The reaction AsH3(g) → AsH2* + H* (dissociative adsorption; AsH2 goes to the Al atom and H to the As atom) at two bonded surface atoms (bare Al and bare As) on unpassivated clean AlAs(110) surface (slab model with a 1.36 nm² lateral cell) was studied in r²SCAN+rVV10, where its length of the newly formed As-Al bond in the product equals 2.44 Å and its length of the newly formed H-As bond in the product equals 1.56 Å.